Zr4RhIr [I422] / r2SCAN meta-GGA / imaginary part of the interband dielectric function at 3 eV: 14 / imaginary part of the interband dielectric function at 5 eV: 11
V4O3F9 [C2] / r2SCAN+U / magnetic moment per atom: 0.00 μB/atom
RbAcTiS4 [P2_1/m] / r2SCAN+rVV10 shifted to the HSE06 gap / refractive index at 589 nm normal to the ab plane: 2.27 / nb(589 nm): 2.33 / refractive index along the a axis at 589 nm: 2.41
Gd3Mn2C6 [P6_3/m] / r2SCAN meta-GGA / avg. Bader vol. (Gd): 16.8 Å³ / avg. Bader vol. (Mn): 12.5 Å³ / avg. Bader vol. (C): 11.6 Å³
BaGeP2 [I-42d] / r2SCAN+rVV10 / electron eff. mass (ab plane): 0.36 m0 / me*[001]: 0.45 m0
HfNiCuAl [F-43m] / r2SCAN meta-GGA / N_5d(EF) of Hf in states/(eV·Hf atom): 0.60 / N_3d(EF) of Ni in states/(eV·Ni atom): 0.42 / N_3d(EF) of Cu in states/(eV·Cu atom): 0.14 / N_3p(EF) of Al in states/(eV·Al atom): 0.25
Sc2MnGaC [P4/mmm] / r2SCAN meta-GGA / rigidity modulus: 86.2 GPa / elastic modulus (E): 205 GPa / Poisson ratio (ν): 0.19 / D_calc: 4.74 g/cc / bulk modulus under hydrostatic loading: 109 GPa / universal anisotropy: 0.23
VCr4Al [F-43m] / r2SCAN meta-GGA / occupation n_3d per V atom: 3.9 / centre of gravity of the occupied V 3d states with respect to the Fermi energy: -1.50 eV / occupation n_3d per Cr atom: 5.2 / centre of gravity of the occupied Cr 3d states with respect to the Fermi energy: -2.11 eV / occupation n_3p per Al atom: 2.4 / centre of gravity of the occupied Al 3p states with respect to the Fermi energy: -3.36 eV
C22H18Ag4N4O8 [P-1] / r2SCAN+rVV10 / occupation n_2p per N atom: 3.4 / occupied N 2p band center relative to the valence band maximum: -5.25 eV / occupation n_1s per H atom: 0.6 / occupied H 1s band center relative to the valence band maximum: -5.64 eV
Sr3ScBi3 [C2/m] / r2SCAN+rVV10 / avg. Bader vol. (Sr): 23.7 Å³ / avg. Bader vol. (Sc): 14.1 Å³ / avg. Bader vol. (Bi): 61.9 Å³
ordered ScPt2Ge0.5Si0.5 [Amm2] / r2SCAN meta-GGA / N_3d(EF) of Sc in states/(eV·Sc atom): 0.34 / N_5d(EF) of Pt in states/(eV·Pt atom): 0.15 / N_4s(EF) of Ge in states/(eV·Ge atom): 0.019 / N_4p(EF) of Ge in states/(eV·Ge atom): 0.29 / N_3p(EF) of Si in states/(eV·Si atom): 0.28
MnCoCuGa [F-43m] / r2SCAN meta-GGA / imaginary part of the interband dielectric function at 0.5 eV: 9.0 / imaginary part of the interband dielectric function at 0.75 eV: 18 / imaginary part of the interband dielectric function at 1 eV: 15 / imaginary part of the interband dielectric function at 1.25 eV: 10 / imaginary part of the interband dielectric function at 1.5 eV: 15 / imaginary part of the interband dielectric function at 2 eV: 12
La2Ir3AuSb4 [P-4m2], 193Ir Mössbauer parameters / r2SCAN meta-GGA / ⟨δ⟩ relative to Ir metal: -0.44 mm/s
VCu2Au3 [P4/mmm] / r2SCAN meta-GGA / resistivity × MFP, worst axis: 22.3 ×10⁻¹⁶ Ω m²
Rb3Pt2O4 [Cmcm] / r2SCAN shifted to the HSE06 gap / calculated optical absorption onset relative to Eg: 0.04 eV / energy at which direct absorption first reaches 10 per micrometre: 1.17 eV / direct absorption coefficient at 589 nm: 2.2 per μm / ideal solar cell efficiency for a 0.5 μm thick absorber with direct absorption only: 28.5 %
V3Fe3Al2 [R3m] / r2SCAN meta-GGA / density of electronic states at εF: 0.027 per eV per atom
aluminium phosphite (Al2(HPO3)3) [P6_3/m] / r2SCAN shifted to the HSE06 gap / energy at which direct absorption first reaches 1 per micrometre: 8.56 eV / calculated optical absorption onset relative to Eg: 0.23 eV / energy at which direct absorption first reaches 10 per micrometre: 8.74 eV / direct absorption coefficient at 589 nm: 0.00 per μm / ideal solar cell efficiency for a 0.5 μm thick absorber with direct absorption only: 0.0 %
LaNbGe [P4/nmm] / r2SCAN meta-GGA / avg. Bader vol. (La): 26.4 Å³ / avg. Bader vol. (Nb): 18.5 Å³ / avg. Bader vol. (Ge): 26.6 Å³
C26H32Cd2N6O12 [P-1] / r2SCAN+rVV10 / ratio of bulk modulus to shear modulus: 2.19 / longitudinal sound velocity vL: 3.86 km s⁻¹ / transverse sound velocity: 2.06 km s⁻¹ / mean sound velocity vm: 2.30 km s⁻¹ / Debye temperature TD: 327 K / glass limit of κ_lat: 1.0 W m-1 K-1
Ba3Ga2Si3 [Cmcm] / r2SCAN meta-GGA / Si–Si nearest-neighbor distance: 2.35 Å / Ga–Si nearest-neighbor distance: 2.51 Å / Ba–Si nearest-neighbor distance: 3.34 Å
C12H12GdNaO12 [C2221] / HSE06 hybrid DFT / calculated minimum direct energy gap: 3.78 eV
FeCoAs [F-43m] / r2SCAN meta-GGA / formation energy per atom: -0.15 eV per atom
Ba6In2OF [Fm-3m] / r2SCAN+rVV10 / Ba–O nearest-neighbor distance: 2.68 Å / Ba–F nearest-neighbor distance: 2.82 Å / Ba–In nearest-neighbor distance: 3.89 Å
RbEuPO4 [Pnma] / r2SCAN meta-GGA / μ_Eu: 6.80 μ_B